Calculated properties

We ran DFT-PBEsol on Ca1 Ge1 Ta1(101) in #129 (thickness t = 14.3 Å) and found that its DOS within ~0.2 eV of E_F is 0.615 states/eV per atom. We ran AM05 on the (100) surface of Mn2AlSi in I4/mmm (7.5 Å film) and found that its DOS within ~0.2 eV of E_F is 0.738 states/eV per atom, its spin polarization P close to the Fermi level is -6.89 % and its max. atomic spin moment m_s is 3.059 μ_B. We ran DFT-PBEsol on the (110) surface of CoPdZn2 in P4/mmm (8.2 Å film) and found that its DOS within ~0.2 eV of E_F is 0.816 states/eV per atom, its spin polarization P close to the Fermi level is -66.15 % and its max. atomic spin moment m_s is 1.337 μ_B. When Mo1 W6(100) in #139 (thickness t = 7.9 Å) is calculated with hybrid DFT (HSE06) (remark: doubtful: the cells may differ in a second way, such as a distortion that only some of them made, so their differences needn't come from the stated change), the DOS within ~0.2 eV of E_F is 0.792 states/eV per atom. When the (100) surface of LaRh2Si2N in I4/mmm (6.0 Å film) is calculated with r2SCAN+SOC, the DOS within ~0.2 eV of E_F is 0.554 states/eV per atom. When La1 Mg2 Sn2 Zn2 in #166 is calculated with DFT-PBEsol, the DOS within ~0.2 eV of E_F is 0.285 states/eV per atom. When C2 Ga2 Mo3 Ti1(11-20) in #156 (thickness t = 6.1 Å) is calculated with r2SCAN+D3(BJ)-ATM, the DOS within ~0.2 eV of E_F is 0.709 states/eV per atom. Measurements on Co1 Fe1 (Pm-3m) find an ordered moment of 2.9 μB (for Fe). We ran DFT (r2SCAN) on Co1 Fe1 in #221 and found that its DOS within ~0.2 eV of E_F is 0.356 states/eV per atom, its average band velocity magnitude at E_F is 5.907 10⁵ m/s, its spin polarization P close to the Fermi level is -22.03 %, its max. atomic spin moment m_s is 3.113 μ_B and its orbital moment m_orb of the most strongly magnetic element is 0.053 μ_B. When Hf1 Pd3(0001) in #166 (thickness t = 4.6 Å) is calculated with r2SCAN+D3(BJ), the DOS within ~0.2 eV of E_F is 0.559 states/eV per atom. We ran v2-sregTM on Ru1 Zr4(100) in #87 (thickness t = 11.7 Å) and found that its DOS within ~0.2 eV of E_F is 1.183 states/eV per atom. We ran DFT-PBEsol on Pd2 Te3(10-10) in #164 (thickness t = 14.2 Å) and found that its DOS within ~0.2 eV of E_F is 0.425 states/eV per atom. We ran DFT-PBEsol on Ca1 P1 Pt1(11-20) in #194 (thickness t = 4.0 Å) and found that its DOS within ~0.2 eV of E_F is 0.800 states/eV per atom.